DFT results

Calculations on rutile-structured TiO2 with 2 aluminum substituted for titanium and 1 missing oxygen atom per 8 formula units ((100) film, biaxial strain ε = -1%, minimum-energy configuration among those sampled, P1) with r2SCAN+rVV10 (remark: not checked against measurements) yield a relative contribution of O orbitals to the VB edge of 0.97, a titanium character of the conduction-band-edge states of 0.88 and an oxygen character of the conduction-band-edge states of 0.09. With r2SCAN+rVV10, we obtain for anatase TiO2 co-doped with 1 B and 1 Ta on Ti sites per 8 formula units (most favorable arrangement found, P1 symmetry, no external stress) (remark: not checked against measurements) a relative contribution of O orbitals to the VB edge of 0.97 and a titanium character of the conduction-band-edge states of 0.93. Calculations on the Ruddlesden–Popper (RP) compound Sr2TiO4 (film orientation: (001), biaxial strain: +1%, SG: I4/mmm) with r2SCAN+rVV10 (remark: not checked against measurements) yield a relative contribution of O orbitals to the VB edge of 0.98 and a titanium character of the conduction-band-edge states of 0.95. With r2SCAN+rVV10, we obtain for anatase TiO2 with 1 Ti replaced by Hf in a supercell of 8 formula units (film orientation: (001), biaxial strain: -2%, SG: P-4) (remark: not checked against measurements) a relative contribution of O orbitals to the VB edge of 0.97 and a titanium character of the conduction-band-edge states of 0.98. Calculations on a (111) superlattice composed of the perovskites SrTiO3 and SrZrO3 (3 cation layers alternating with 1, no applied stress, P-1 space group) with r2SCAN+rVV10 (remark: not checked against measurements) yield a relative contribution of O orbitals to the VB edge of 0.98, a titanium character of the conduction-band-edge states of 0.86 and a zirconium character of the conduction-band-edge states of 0.06. Calculations on perovskite-phase SrTiO3 with 1 scandium and 1 niobium co-substituted for titanium in every 8 formula units (most favorable arrangement found, P1 symmetry, no external stress) with r2SCAN+rVV10 (remark: not checked against measurements; functionals give different space groups) yield a relative contribution of O orbitals to the VB edge of 0.97, a titanium character of the conduction-band-edge states of 0.74, a niobium character of the conduction-band-edge states of 0.19 and an oxygen character of the conduction-band-edge states of 0.05. Calculations on the Ruddlesden–Popper (RP) compound Ca2ZrO4 ((001) epilayer with +2% biaxial strain, Pbca structure) with r2SCAN+rVV10 (remark: not checked against measurements) yield a relative contribution of O orbitals to the VB edge of 0.95, a zirconium character of the conduction-band-edge states of 0.83, a calcium character of the conduction-band-edge states of 0.13 and an oxygen character of the conduction-band-edge states of 0.05. Calculations on perovskite-phase KTaO3 ((001) film at 0% biaxial strain, space group Pm-3m) with r2SCAN+rVV10 (remark: not checked against measurements) yield a relative contribution of O orbitals to the VB edge of 1 and a tantalum character of the conduction-band-edge states of 0.94. With r2SCAN+rVV10, we obtain for a rutile TiO2/GeO2 (100) superlattice (1 cation layers alternating with 3, no applied stress, P2/m space group) (remark: not checked against measurements) a relative contribution of O orbitals to the VB edge of 0.99, a titanium character of the conduction-band-edge states of 0.66, a germanium character of the conduction-band-edge states of 0.21 and an oxygen character of the conduction-band-edge states of 0.14. Calculations on rock-salt MgO with 6 Be for Mg in 16 formula units (lowest arrangement found, stress-free, space group P1) with r2SCAN+rVV10 (remark: not checked against measurements; the rock-salt cell is probably only metastable; the rock-salt cell is far from its ideal form) yield a relative contribution of O orbitals to the VB edge of 0.96, an oxygen character of the conduction-band-edge states of 0.57, a magnesium character of the conduction-band-edge states of 0.32 and a beryllium character of the conduction-band-edge states of 0.11. Calculations on a (111) superlattice composed of the perovskites SrTiO3 and SrHfO3 (1 cation layers alternating with 3, no applied stress, P21/c space group) with r2SCAN+rVV10 (remark: not checked against measurements) yield a relative contribution of O orbitals to the VB edge of 0.95, a titanium character of the conduction-band-edge states of 0.75, a hafnium character of the conduction-band-edge states of 0.15 and an oxygen character of the conduction-band-edge states of 0.06. With r2SCAN+rVV10, we obtain for rutile-structured TiO2 with 2 erbium substituted for titanium and 1 missing oxygen atom per 12 formula units (unstressed, most stable arrangement identified, Pm space group) (remark: not checked against measurements; the rutile cell can't hold a distortion that may lower it; its symmetry isn't settled; 4f levels left out) a relative contribution of O orbitals to the VB edge of 0.98, a titanium character of the conduction-band-edge states of 0.89 and an oxygen character of the conduction-band-edge states of 0.09. With r2SCAN+rVV10, we obtain for (In, V) co-doped rutile TiO2 with 1 In and 1 V on Ti sites in 8 formula units (most favorable arrangement found, P1 symmetry, no external stress) (remark: not checked against measurements) a relative contribution of O orbitals to the VB edge of 0.98, a vanadium character of the conduction-band-edge states of 0.67, an oxygen character of the conduction-band-edge states of 0.15 and a titanium character of the conduction-band-edge states of 0.14. Calculations on TiO2 (anatase, 8 f.u.) with Al on 1 of the Ti sites and Cl on 1 of the O sites (most favorable arrangement found, P1 symmetry, no external stress) with r2SCAN+rVV10 (remark: not checked against measurements) yield a relative contribution of O orbitals to the VB edge of 0.88, a relative contribution of Cl orbitals to the VB edge of 0.08 and a titanium character of the conduction-band-edge states of 0.96. Calculations on rutile-structured TiO2 with 2 scandium substituted for titanium and 1 missing oxygen atom per 8 formula units ((001) film held at +2% biaxial epitaxial strain, most favorable configuration found, Imm2 (No. 44)) with r2SCAN+rVV10 (remark: not checked against measurements) yield a relative contribution of O orbitals to the VB edge of 0.98, a titanium character of the conduction-band-edge states of 0.89 and an oxygen character of the conduction-band-edge states of 0.09. Calculations on Ruddlesden-Popper Ba3Zr2O7 (stress-free, space group I4/mmm) with r2SCAN+rVV10 (remark: not checked against measurements; functionals give different space groups) yield a relative contribution of O orbitals to the VB edge of 0.99, a zirconium character of the conduction-band-edge states of 0.89 and a barium character of the conduction-band-edge states of 0.07. Calculations on the rutile modification of GeO2 (space group P42/mnm, zero stress) with r2SCAN+rVV10 (remark: not checked against measurements) yield a relative contribution of O orbitals to the VB edge of 1, a germanium character of the conduction-band-edge states of 0.64 and an oxygen character of the conduction-band-edge states of 0.36. With r2SCAN+rVV10, we obtain for rutile-structured TiO2 with 2 gallium substituted for titanium and 1 missing oxygen atom per 8 formula units (coherent epitaxial (110) film on IrO2, most stable of the arrangements tested, P1 structure) (remark: not checked against measurements; for one orientation of the dopants) a relative contribution of O orbitals to the VB edge of 0.99, a titanium character of the conduction-band-edge states of 0.86, a gallium character of the conduction-band-edge states of 0.07 and an oxygen character of the conduction-band-edge states of 0.07. With r2SCAN+rVV10, we obtain for perovskite-phase KNbO3 ((001) film at +2% biaxial strain, space group Amm2) (remark: not checked against measurements) a relative contribution of O orbitals to the VB edge of 1, a niobium character of the conduction-band-edge states of 0.85 and an oxygen character of the conduction-band-edge states of 0.13. With r2SCAN+rVV10, we obtain for Ruddlesden-Popper-type Sr3Ti2O7 with hafnium substituting for 1 of the titanium atoms in 2 formula units (cell and ions fully relaxed at 0 GPa, C2) (remark: not checked against measurements) a relative contribution of O orbitals to the VB edge of 0.98 and a titanium character of the conduction-band-edge states of 0.95. Calculations on anatase TiO2 co-doped with 2 Al and 2 Ta on Ti sites per 8 formula units (most favorable arrangement found, C222 symmetry, no external stress) with r2SCAN+rVV10 (remark: not checked against measurements) yield a relative contribution of O orbitals to the VB edge of 0.96 and a titanium character of the conduction-band-edge states of 0.96. Calculations on rutile TiO2 with 1 Mg for Ti and 1 O vacancy in 8 formula units (lowest arrangement found, (110) film at -2% biaxial strain, space group Cm) with r2SCAN+rVV10 (remark: not checked against measurements; for one orientation of the dopants) yield a relative contribution of O orbitals to the VB edge of 0.97, a titanium character of the conduction-band-edge states of 0.92 and an oxygen character of the conduction-band-edge states of 0.08. Calculations on rutile TiO2 with 1 Ti replaced by Si in a supercell of 8 formula units (P-1 structure, constrained to the IrO2 lattice in the (101) film plane) with r2SCAN+rVV10 (remark: not checked against measurements) yield a relative contribution of O orbitals to the VB edge of 0.97, a titanium character of the conduction-band-edge states of 0.95 and an oxygen character of the conduction-band-edge states of 0.05. With r2SCAN+rVV10, we obtain for perovskite-phase BiScO3 (space group R3c, zero stress) (remark: not checked against measurements) a relative contribution of O orbitals to the VB edge of 0.79, a relative contribution of Bi orbitals to the VB edge of 0.19, a bismuth character of the conduction-band-edge states of 0.57, an oxygen character of the conduction-band-edge states of 0.36 and a scandium character of the conduction-band-edge states of 0.06. With r2SCAN+rVV10, we obtain for Ruddlesden-Popper Ca3Ti2O7 ((001) film at -2% biaxial strain, space group Cmc21) (remark: not checked against measurements) a relative contribution of O orbitals to the VB edge of 0.95 and a titanium character of the conduction-band-edge states of 0.94. Calculations on perovskite-phase CaTiO3 ((001) film clamped to the lattice of SrMoO3, space group Pmn21) with r2SCAN+rVV10 (remark: not checked against measurements) yield a relative contribution of O orbitals to the VB edge of 0.96, a titanium character of the conduction-band-edge states of 0.89 and an oxygen character of the conduction-band-edge states of 0.10. With r2SCAN+rVV10, we obtain for the rutile modification of TiO2 (P42/mnm structure, constrained to the RhO2 lattice in the (001) film plane) (remark: not checked against measurements) a relative contribution of O orbitals to the VB edge of 1 and a titanium character of the conduction-band-edge states of 0.97. Calculations on rutile TiO2 with 1 B for Ti and 1 F for O in 8 formula units (lowest arrangement found, stress-free, space group P1) with r2SCAN+rVV10 (remark: not checked against measurements) yield a relative contribution of O orbitals to the VB edge of 0.94 and a titanium character of the conduction-band-edge states of 0.95. With r2SCAN+rVV10, we obtain for the 12-formula-unit anatase TiO2 cell containing 2 Sc_Ti and 1 oxygen vacancy (V_O) (most favorable arrangement found, P1 symmetry, no external stress) (remark: not checked against measurements) a relative contribution of O orbitals to the VB edge of 0.96, a titanium character of the conduction-band-edge states of 0.91 and an oxygen character of the conduction-band-edge states of 0.07. Calculations on Ruddlesden-Popper-type Sr3Ti2O7 with barium substituting for 2 of the strontium atoms in 2 formula units (lowest-energy arrangement identified, zero stress, space group I4/mmm) with r2SCAN+rVV10 (remark: not checked against measurements) yield a relative contribution of O orbitals to the VB edge of 0.97 and a titanium character of the conduction-band-edge states of 0.95. With r2SCAN+rVV10, we obtain for the 12-formula-unit anatase TiO2 cell containing 1 Ca_Ti and 1 oxygen vacancy (V_O) (minimum-energy configuration among those examined, no residual stress, sp. gr. Cm) (remark: not checked against measurements) a relative contribution of O orbitals to the VB edge of 0.97, a titanium character of the conduction-band-edge states of 0.93 and an oxygen character of the conduction-band-edge states of 0.07. Calculations on strontium-doped TiO2 anatase with interstitial hydrogen (1 Sr in place of Ti and 2 H_int in 8 formula units) (most favorable arrangement found, P2 symmetry, no external stress) with r2SCAN+rVV10 (remark: not checked against measurements) yield a relative contribution of O orbitals to the VB edge of 0.98 and a titanium character of the conduction-band-edge states of 0.96.